Formula  Space group  Method  Result
MoRh2Ir  Amm2  DFT (r2SCAN)  electrons per atom (filled shells, Mo 4d) 5.1; band centre from the Fermi level (filled shells, Mo 4d) -3.49 eV; electrons per atom (filled shells, Rh 4d) 8.1; band centre from the Fermi level (filled shells, Rh 4d) -3.49 eV; electrons per atom (filled shells, Ir 5d) 7.8; band centre from the Fermi level (filled shells, Ir 5d) -3.91 eV
FePd3As2  C2/m  DFT (r2SCAN)  electrons per atom (filled shells, As 4p) 3.6; band centre from the Fermi level (filled shells, As 4p) -4.66 eV
K2MnGeSe4  I-42m  r2SCAN+rVV10  electrons per atom (filled shells, Ge 4p) 2.3; electrons per atom (filled shells, Se 4p) 4.8; band centre from the valence band top (filled shells, Se 4p) -2.01 eV
trigonal LiBa2CoH6  P-3m1  DFT (r2SCAN)  electrons per atom (filled shells, Ba 5p) 6.0; band centre from the valence band top (filled shells, Ba 5p) -14.31 eV; electrons per atom (filled shells, Co 3d) 8.0; band centre from the valence band top (filled shells, Co 3d) -1.97 eV; electrons per atom (filled shells, H 1s) 1.5; band centre from the valence band top (filled shells, H 1s) -4.66 eV